Computed values

Task: estimate the PBEsol result for KLaZrNbO₆ [F-43m, No. 216] (pressurized to 5 GPa).
Answer: volume 13.1 Å³/atom

Task: estimate the PBEsol result for Ta₅MoC₃N₃ [Imm2, No. 44].
Answer: volume 11.5 Å³/atom

Q: What does LDA give for Cd₃Zn₃S₅Se [P3m1, No. 156] (uniaxial strain ε = +3% along [11-20])?
A: The hole mass (harmonic mean over directions) is 0.302 m_e, the energy relative to the unstrained cell is 3.914 meV/atom and the uniaxial stress, positive in tension is 1.902 GPa.

Q: What does PBEsol give for Al₂S₃ [Cc, No. 9]?
A: The volume is 21.3 Å³/atom.

Q: What does PBEsol give for Ti2NbN3 [I4/mmm] (-1.2% biaxial strain in the (001) plane)?
A: The strain normal to the (001) plane is 0.460 %.

Task: estimate the PBE result for SrCaBi [I4/mmm, No. 139].
Answer: lowest optical phonon at the zone centre (negative if imaginary) 46.48 cm⁻¹

Q: What does mBJ give for Y₃Si₆N₁₁ [P4bm, No. 100] (uniaxial strain ε = -1% along [001])?
A: The electron effective mass is 2.15 m_e.

Task: estimate the PBE result for Mn₂CuSi₂ [Pmma, No. 51].
Answer: lattice constant a 4.926 Å, lattice constant b 3.937 Å and lattice constant c 6.566 Å

Q: What does LDA give for ordered Sn₀.₇₅Si₀.₂₅O₂ [Cmmm, No. 65] (pressurized to 20 GPa)?
A: The electron effective mass is 0.27 m_e.

Task: estimate the PBE result for layered hexagonal AlN ((10-10) in-plane biaxial strain of -0.75%).
Answer: static dielectric constant 21.4
Measurements on unstrained AlN (P63mc) find a static permittivity of 8.8 (298 K).

Task: estimate the PBEsol result for PbHgTe2 [R-3m] (at 1 GPa).
Answer: volume 29.5 Å³/atom

Q: What does LDA give for Hf3SnO8 [P-43m] (at 2.5 GPa)?
A: The lattice constant a is 5.018 Å, the density is 10.28 g/cm³, the mean distance to the nearest neighbour is 2.037 Å, the shortest distance from O to its first shell of neighbours is 1.964 Å, the longest distance from O to its first shell of neighbours is 2.089 Å and the change in volume is -0.958 %.

Task: estimate the r2SCAN result for IrCuAl6 [P-6m2] (at 1.5 GPa).
Answer: theoretical band gap 0.00 eV

Q: What does AM05 give for KSnI₂Br [P4/mmm, No. 123]?
A: The volume is 44.3 Å³/atom.

Q: What does PET-OMAD-S (machine-learned potential) give for MoB₂ [P6₃/mmc, No. 194] (remark: without LO-TO splitting)?
A: The highest zone-center phonon is 751 cm-1.

Q: What does PBEsol give for ordered Mg₀.₂₅Cd₀.₃₇₅Zn₀.₃₇₅O [P3m1, No. 156] (uniaxial strain ε = +2.4% along [0001])?
A: The energy relative to the unstrained cell is 2.891 meV/atom and the uniaxial stress, positive in tension is 3.072 GPa.

Task: estimate the PBE+U result for cubic spinel CdCr₂O₄ (non-spin-polarized) (remark: doubtful: it includes the strain energy of another functional's geometry).
Answer: energy relative to the ferromagnetic start 3367 meV per Cr atom

Q: What does PET-OMAD-S (machine-learned potential) give for GaAlSb2 [F-43m]?
A: The longitudinal speed of sound in a polycrystal is 4.161 km/s, the transverse speed of sound in a polycrystal is 2.377 km/s and the elastic Debye temperature is 256.5 K.

Task: estimate the r2SCAN result for ordered Mg₀.₂Cd₀.₈S [I-4, No. 82].
Answer: density 4.234 g/cm³, mean distance to the nearest neighbour 2.497 Å, lattice constant a 9.229 Å, lattice constant c 5.840 Å and mean distance from the Cd site to its 4 nearest neighbours 2.549 Å

Q: What does PET-OMat-S (machine-learned potential) give for ordered Nb₀.₅Ta₀.₅Si [P4/mmm, No. 123]?
A: The elastic constant C44 is 14.95 GPa, the Poisson's ratio (Hill average) is 0.367, the longitudinal speed of sound in a polycrystal is 5.023 km/s, the transverse speed of sound in a polycrystal is 2.304 km/s and the elastic Debye temperature is 299.3 K.

Q: What does rSCAN give for HfC [P3m1, No. 156]?
A: The theoretical band gap is 0.00 eV.

Q: What does PBE give for InAlMgO4 [R3m]?
A: The hole mass (harmonic mean over directions) is 2.708 m_e.

Q: What does PBEsol give for K₂AuAs [Cmcm, No. 63] ((001) in-plane biaxial strain of +2%)?
A: The longest distance from Au to its first shell of neighbours is 2.500 Å and the strain normal to the (001) plane is -1.594 %.

Task: estimate the PBEsol result for Ni₅AuSn₂ [Amm2, No. 38] (uniaxial strain ε = -4.5% along [010]).
Answer: lattice constant a 4.368 Å, lattice constant b 5.235 Å, lattice constant c 9.265 Å, density 11.41 g/cm³, mean distance to the nearest neighbour 2.572 Å and shortest distance from Ni to its first shell of neighbours 2.560 Å